r²SCAN predicts that sodium lanthanum oxide in I41/amd has an energy of formation of -2.89 eV/atom.
r²SCAN gives half-Heusler NbCoSb an energy of formation of -0.20 eV/atom.
r²SCAN predicts that Mg7Hf(BO3)6 in R-3 has an energy of formation of -2.90 eV/atom.
r²SCAN+rVV10 predicts that ordered In0.5Al0.5Sb in I-42d has an energy of formation of -0.22 eV/atom.
r²SCAN+U+rVV10 predicts that NH4FePO4·H2O in Pc has an energy of formation of -1.38 eV/atom.
r²SCAN predicts that Li2MnH4 in Cmmm has an energy of formation of -0.25 eV/atom.
r²SCAN+rVV10 gives NaCl-type scandium monobismuthide an energy of formation of -0.86 eV/atom.
r²SCAN predicts that Pb3CrO6 in Cmc21 has an energy of formation of -1.57 eV/atom.
r²SCAN+rVV10 gives Li6MoN4 in P42/nmc an energy of formation of -0.88 eV/atom.
r²SCAN+U predicts that Ba2NpMoO6 in C2/m has an energy of formation of -3.08 eV/atom.
r²SCAN+rVV10 predicts that double perovskite Sr2InTaO6 has an energy of formation of -3.04 eV/atom.
r²SCAN+rVV10 gives Hg2Cd2ZnTe5 in Cm an energy of formation of -0.37 eV/atom.
r²SCAN gives Sr3Al2N4 in Pnna an energy of formation of -1.21 eV/atom.
r²SCAN gives TaVO4 in I41md an energy of formation of -2.94 eV/atom.
r²SCAN predicts that SrB2S4 in R-3 has an energy of formation of -1.09 eV/atom.
r²SCAN+rVV10 predicts that LaGdO2 in R-3m has an energy of formation of -3.14 eV/atom.
r²SCAN+rVV10 predicts that BaSeF in Cmce has an energy of formation of -2.92 eV/atom.
r²SCAN predicts that X2-lutetium orthosilicate has an energy of formation of -3.62 eV/atom.
r²SCAN predicts that RhPdP in P4/nmm has an energy of formation of -0.68 eV/atom.
r²SCAN predicts that Fe9Ga in R-3m has an energy of formation of -0.05 eV/atom.
r²SCAN+rVV10 gives HgCd2Se2S in Cmc21 an energy of formation of -0.56 eV/atom.
r²SCAN+U predicts that SrV2O6 in Pnma has an energy of formation of -2.69 eV/atom.
r²SCAN+rVV10 predicts that BaInSb in Pnma has an energy of formation of -0.92 eV/atom.
r²SCAN gives yttrium orthoscandate in Ibca an energy of formation of -3.83 eV/atom.
r²SCAN gives HfBe5 in P6/mmm an energy of formation of -0.25 eV/atom.
r²SCAN+U predicts that manganese orthoarsenate in P21/c has an energy of formation of -1.81 eV/atom. Experimentally, Mn3(AsO4)2 (phase not stated) has a formation enthalpy of -2366.3 kJ/mol, or -1.8865 eV/atom (single crystal, 298.15 K).
r²SCAN gives NbFe4Au in F-43m an energy of formation of -0.03 eV/atom.
r²SCAN gives delafossite AgScO2 in R-3m an energy of formation of -2.50 eV/atom.
r²SCAN+U gives GaV2O4 in I41/amd an energy of formation of -2.37 eV/atom.
HSE06 gives Ru2Ge3 in P-4c2 an energy of formation of -0.49 eV/atom.
r²SCAN gives Y3Cu4Ge4 in Immm an energy of formation of -0.69 eV/atom.
HSE06 predicts that Ca2PbSnTe4 in I-4m2 has an energy of formation of -1.09 eV/atom.